We ran HSE06 on CdGaBiSe (space group R3m, no. 160) and found that its lowest zone-center optical phonon frequency (negative if imaginary) is 36.05 cm^-1.
We ran PBEsol on HfPbO₄ (space group Pmmm, no. 47) and found that its lowest zone-center optical phonon frequency (negative if imaginary) is 44.15 cm^-1, its average lattice thermal conductivity at 300 K is 9.511 W/(m K) and its directionally averaged lattice thermal conductivity at 300 K without isotope scattering is 9.531 W/(m K).
We ran r2SCAN on silicon carbide (space group P3m1, no. 156) and found that its lowest zone-center optical phonon frequency (negative if imaginary) is 171.9 cm^-1.
We ran r2SCAN on aluminum nitride (space group F4̄3m, no. 216) (-1% uniaxial strain along [110]) and found that its lowest zone-center optical phonon frequency (negative if imaginary) is 663.5 cm^-1, its mean high-frequency relative permittivity is 4.248 and its n∞ (orientational average) is 2.061. Experiment gives unstrained AlN (phase not stated) a refractive index of 2.2 (visible light). Experiment gives unstrained AlN (zinc blende, F-43m) an electronic permittivity of 4.2.
We ran Stillinger-Weber (force field) on Cd2Hg2Se3Te (space group P3m1) and found that its lowest zone-center optical phonon frequency (negative if imaginary) is 34.94 cm^-1.
We ran r2SCAN on EuMnSbF (space group Pmmn, no. 59) (at 1.5 GPa) and found that its lowest zone-center optical phonon frequency (negative if imaginary) is 73.37 cm^-1.
When Sb₂S₂Te (space group R3m, no. 160) is calculated with rev-vdW-DF2, the lowest zone-center optical phonon frequency (negative if imaginary) is 44.92 cm^-1.
We ran HSE06 on BeHgCd₂S₄ (space group R3m, no. 160) and found that its lowest zone-center optical phonon frequency (negative if imaginary) is 26.70 cm^-1.
We ran PBEsol on Ag₂HgGeSe₃Te (space group Cm, no. 8) and found that its lowest zone-center optical phonon frequency (negative if imaginary) is 16.70 cm^-1.
We ran LDA on AgCuSi (space group F4̄3m, no. 216) and found that its lowest zone-center optical phonon frequency (negative if imaginary) is 141.3 cm^-1.
We ran PBEsol on Heusler ZrPd₂Al (space group Fm3̄m, no. 225) (+3% biaxial strain in the (001) plane) and found that its lowest zone-center optical phonon frequency (negative if imaginary) is 60.32 cm^-1.
We ran r2SCAN on AlBN2 (space group P-4m2) (-0.75% biaxial strain in the (110) plane) and found that its lowest zone-center optical phonon frequency (negative if imaginary) is 444.0 cm^-1, its average lattice thermal conductivity at 300 K is 108.5 W/(m K), its lattice thermal conductivity perpendicular to the c axis at 300 K is 115.3 W/(m K), its c-axis lattice thermal conductivity at 300 K is 94.79 W/(m K) and its directionally averaged lattice thermal conductivity at 300 K without isotope scattering is 111.4 W/(m K).